Computed values

Calculations on Cl substituting for S in La2SeS [P4/mmm] (1 in 8) with r²SCAN yield a DOS within ~0.4 eV of E_F of 0.581 states/eV per atom.
With WC, we obtain for a Ta-for-Ge substitution (Ta_Ge) in Ni2Ge [P63/mmc, hexagonal] (25% Ta) a DOS within ~0.4 eV of E_F of 0.656 states/eV per atom.
Calculations on a neutral Cu-on-Pt antisite in Pt2Cu3Zn3 [Pmmm] (32-atom cell) with GGA-PBEsol yield a DOS within ~0.4 eV of E_F of 0.315 states/eV per atom.
With r²SCAN, we obtain for Fe substituting for V in TiV2Si6 [C222] (1 in 8) a DOS within ~0.4 eV of E_F of 0.376 states/eV per atom.
Calculations on a neutral B vacancy defect (v_B) (next to 2 B, 4 Fe and 4 Ni) in Ni3FeB2 [C2, monoclinic] (36-atom cell) with r²SCAN yield a DOS within ~0.4 eV of E_F of 0.594 states/eV per atom, an electron spin polarization in an energy window around E_F of -33.25 %, a net spin magnetic moment per cell of 19 Bohr magnetons and a maximum spin magnetic moment on a single atom of 2.771 Bohr magnetons.
With HSE, we obtain for CaTi3Bi4 [Fmmm] a DOS within ~0.4 eV of E_F of 0.301 states/eV per atom.
With GGA-PBEsol, we obtain for As substituting for Ge (next to 3 Ge and 1 Sn) in Sn7Ge4Si3 [Cm] (1 in 12) a DOS within ~0.4 eV of E_F of 0.175 states/eV per atom.
Calculations on CoMnVSi [F-43m, cubic] with BEEF-vdW yield a DOS within ~0.4 eV of E_F of 0.779 states/eV per atom, an electron spin polarization in an energy window around E_F of 57.69 % and a maximum spin magnetic moment on a single atom of 0.696 Bohr magnetons.
With N12, we obtain for a Cu-for-Ag substitution (Cu_Ag) (4-fold site) in Ag3PdBa2Sb4 [P-4m2, tetragonal] (1 in 12) a DOS within ~0.4 eV of E_F of 0.425 states/eV per atom.
With r²SCAN, we obtain for Ga6RhY2 [P-3, trigonal] a DOS within ~0.4 eV of E_F of 0.513 states/eV per atom.
With r²SCAN+D3(BJ)-ATM, we obtain for HfPtGa [P-62c] a DOS within ~0.4 eV of E_F of 0.290 states/eV per atom.
With r²SCAN, we obtain for a H-for-O substitution (H_O) in rhombohedral V2O3 (8.33% H) a DOS within ~0.4 eV of E_F of 0.438 states/eV per atom, an electron spin polarization in an energy window around E_F of 98.71 %, a net spin magnetic moment per cell of 17 Bohr magnetons and a maximum spin magnetic moment on a single atom of 1.806 Bohr magnetons.
Calculations on Hf3TiIn [Cmcm] with r²SCAN yield a DOS within ~0.4 eV of E_F of 0.923 states/eV per atom.
With HSEsol, we obtain for a neutral La interstitial (La_i) in AlPtLaSi2 [I4mm, tetragonal] (45-atom cell) a DOS within ~0.4 eV of E_F of 0.298 states/eV per atom.
Calculations on YPTe [P21/m, monoclinic] with GGA-PBEsol yield a DOS within ~0.4 eV of E_F of 0.282 states/eV per atom.
Calculations on InHgCl [I4/mmm, tetragonal] with HSE yield a DOS within ~0.4 eV of E_F of 0.078 states/eV per atom.